First-principles data

When a V_O–H pair near the HfO2/GaN(0001) heterointerface (Ga-face (0001) GaN/a-HfO2 interface 1, 0.8 Å into the HfO2) is calculated with HISS (remark: one site in one model; one charge is only metastable; the glass itself may hold the carrier; includes a wider rearrangement of the stack; the same calculation in HSE06 missed its lab check), the +1/-1 CTL relative to the GaN VBM is 4.17 eV. We ran TASK on an N vacancy with 2 H atoms added near the interface between Si3N4 and the polar faces of GaN (6.0 Å inside GaN from interface 2, Si3N4/GaN on the (000-1) N face) (remark: one site in one model; a metastable level in HSE06; the same calculation in HSE06 missed its lab check) and found that its +1/0 CTL relative to the GaN VBM is 3.08 eV and its 0/-1 CTL relative to the GaN VBM is 2.55 eV. We ran HISS on a V_N–H pair near the SiO2/GaN(1-100) heterointerface (z = 0.5 Å into GaN, with z = 0 at interface 1) (remark: one site in one model; the passivant doesn't stay bonded at the defect; the same calculation in HSE06 missed its lab check) and found that its 0/-1 CTL relative to the GaN VBM is 3.85 eV. When a Ga vacancy with added 2 H near the interface of Al2O3 on GaN(0001) (0.8 Å into the GaN from interface 1, the Ga face, (0001), of GaN against Al2O3) is calculated with HSE06 (remark: one site in one model; a metastable level; includes a wider rearrangement of the stack; this method missed its lab check), the +3/+2 CTL relative to the GaN VBM is 1.19 eV. We ran TASK on a Ga vacancy near the interface of pseudomorphic Al0.5Ga0.5N on GaN(0001) (6.2 Å into the GaN from interface 1, the Ga face, (0001), of GaN against Al0.5Ga0.5N, at a site bonded to 4 N) (remark: one site in one model; one charge is only metastable; the defect moves or rebonds away from this site; the same calculation in HSE06 missed its lab check) and found that its +4/+3 CTL relative to the GaN VBM is -0.39 eV. We ran HISS on an Al vacancy near the interface of pseudomorphic Al0.25Ga0.75N on GaN(0001) (interface 2: N-polar GaN(000-1) in contact with Al0.25Ga0.75N, site 1.0 Å into Al0.25Ga0.75N with 4 N neighbours) (remark: one site in one model; a metastable level in HSE06; the defect moves or rebonds away from this site; a broken-symmetry spin state; the same calculation in HSE06 missed its lab check) and found that its +2/+1 CTL relative to the GaN VBM is 0.29 eV. When oxygen vacancy near the interface of (0001)-oriented GaN with Al2SiO5 (2.6 Å into amorphous Al2SiO5 from interface 1 (Ga face, (0001), of GaN), site bonded to 2 Si) is calculated with HISS (remark: one site in one model; a metastable level in HSE06; a nearby site is lower; a lower state of another sort isn't counted; not converged with the cell's size; the same calculation in HSE06 missed its lab check), the +1/0 CTL relative to the GaN VBM is 2.74 eV.